DFT results

Formula & Space group & Functional & Result \\
\hline
CaSe2 & P4/nmm, No. 129 & r2SCAN meta-GGA & volume 24 Å³ per atom \\
K2PtC2 & P-3m1 & r2SCAN meta-GGA & energy of formation -0.2 eV per atom \\